Simulation summary

crystal	space group	case	theory	remark	average nearest-neighbor distance at the 3-coordinate Sn site [Å]
Sn₄CO	#10	-	DFT-PBEsol	-	2.425
Sn₃Ga₂La₄Ge₃	#5	-	DFT-r2SCAN	-	2.745
Sn₂KCsO₃	#5	-	DFT-r2SCAN	-	2.057
SnLiF₃	#160	with the lattice vectors of LiGeF₃	DFT-r2SCAN	doubtful: two programs disagree under PBEsol	2.152